Simulation summary

r2SCAN+rVV10 gives an O atom (bonded to C; one of 2 alike) of intact adsorbed CoCp(CO)2 on pristine GaAs (110) facet (surface coverage 0.74 nm⁻²) an O–C bond length of 1.15 Å and a vertical distance above the highest heavy atom of the adsorbate-free surface of 1.8 Å. r2SCAN+rVV10 predicts that an O atom (in C2H3O; bonded to C, and to 3 Ta of the surface) of reacted acetic acid (split into C2H3O (on Ta), O (on Ta) and H (on Ta)) on bare θ-TaN(0001), ending in Ta (surface coverage 1.12 nm⁻²) (remark: the surface is metastable, as it has a lower form; other products may be lower) has an O–C bond length of 1.44 Å, a shortest adsorbate–surface O–Ta distance of 2.20 Å, a length of the longest bond from oxygen to surface tantalum of 2.25 Å and a vertical distance above the highest heavy atom of the adsorbate-free surface of 1.4 Å. r2SCAN+rVV10 predicts that an O atom (in C5H7O2; bonded to C, and to Zn of the surface; accepting an H bond from O) of reacted acetylacetone (enol) (split into C5H7O2 (on Zn) and H (on O)) on fluorinated wurtzite ZnO(10-10), with 11.9 F per nm² (coverage 0.75 per nm²) (remark: the surface is metastable, as it has a lower form; other products may be lower) has an O–C bond length of 1.29 Å, a bond length between adsorbate O and surface Zn of 2.03 Å, a H···acceptor distance of the hydrogen bond accepted from O of 1.51 Å and a vertical distance above the highest heavy atom of the adsorbate-free surface of -0.1 Å. r2SCAN+rVV10 gives an O atom (bonded to C, and to Cu of the surface) of intact adsorbed acetic acid on clean Cu(100) (surface coverage 0.99 nm⁻²) an O–C bond length of 1.23 Å, a bond length between adsorbate O and surface Cu of 2.06 Å and a vertical distance above the highest heavy atom of the adsorbate-free surface of 2.1 Å. r2SCAN+rVV10 predicts that an O atom (in C5H7O2; bonded to C, and to Sn of the surface; one of 2 alike) of reacted acetylacetone (enol) (split into C5H7O2 (on Sn) and H (on O)) on bare SnO$_{2}$ rutile (110) surface (surface coverage 0.78 nm⁻²) (remark: other products may be lower) has an O–C bond length of 1.28 Å, a bond length between adsorbate O and surface Sn of 2.06 Å and a vertical distance above the highest heavy atom of the adsorbate-free surface of 0.6 Å. r2SCAN+rVV10 predicts that an O atom (bonded to C and Si; one of 2 alike) of intact adsorbed Si(OEt)4 on bare C54-TiSi2(001) (coverage 0.64 per nm²) (remark: the thin slab distorts; the surface is metastable, as it has a lower form) has an O–C bond length of 1.42 Å, an O–Si bond length of 1.66 Å and a vertical distance above the highest heavy atom of the adsorbate-free surface of 3.6 Å. r2SCAN+rVV10 predicts that an O atom (in CO; bonded to C; one of 2 alike) of reacted Cr(CO)6 (split into C4CrO4 (on Ir), CO2 (with O from the slab, with no bond to the surface) and CO (on Ir)) on Ir(111)-(2×2) with 0.25 ML of O in fcc sites (surface coverage 0.98 nm⁻²) (remark: other products may be lower) has an O–C bond length of 1.15 Å and a vertical distance above the highest heavy atom of the adsorbate-free surface of 1.9 Å.